DFT results

* W replacing Hf near the interface of amorphous HfO2 on a single WS2 layer, 2.3 Å from interface 1 in a-HfO2, coordinated by 6 O: TASK (remark: one site in one model; not converged with the cell's size; the same calculation in HSE06 missed its lab check) spacing of the (q/q−1) and (q+1/q) charge transition levels, U_eff = ε(q/q−1) − ε(q+1/q), at q = +1 -0.21 eV
* interstitial H near the interface of Si3N4 on Si(001), 1.5 Å into the amorphous Si3N4 from interface 2, bonded to 1 N at charge +1, bonded to 1 Si at charge -1: DFT-r2SCAN (remark: one site in one model; the H stays a proton, with its electrons on the stack's own atoms; its depth differs with its charge; the same calculation in HSE06 missed its lab check) spacing of the (q/q−1) and (q+1/q) charge transition levels, U_eff = ε(q/q−1) − ε(q+1/q), at q = 0 -1.14 eV
* V_Si near the polar-face nitrided SiO2–4H-SiC interface, 0.6 Å into the 4H-SiC from interface 1, the Si face, (0001), of 4H-SiC against nitrided SiO2, at a site bonded to 3 C + 1 N: TASK (remark: one site in one model; the defect moves or rebonds away from this site; a broken-symmetry spin state; the same calculation in HSE06 missed its lab check) spacing of the (q/q−1) and (q+1/q) charge transition levels, U_eff = ε(q/q−1) − ε(q+1/q), at q = 0 -0.58 eV, spacing of the (q/q−1) and (q+1/q) charge transition levels, U_eff = ε(q/q−1) − ε(q+1/q), at q = -1 0.75 eV
* Ga vacancy near the interface of an Al2SiO5 layer on a GaN(0001) substrate, GaN (0001) Ga-face against Al2SiO5, interface 1, 0.8 Å into GaN, site bonded to 3 N + 1 O: DFT-HSE06 (remark: one site in one model; a broken-symmetry spin state; this method missed its lab check) spacing of the (q/q−1) and (q+1/q) charge transition levels, U_eff = ε(q/q−1) − ε(q+1/q), at q = 0 -0.10 eV, spacing of the (q/q−1) and (q+1/q) charge transition levels, U_eff = ε(q/q−1) − ε(q+1/q), at q = -1 0.57 eV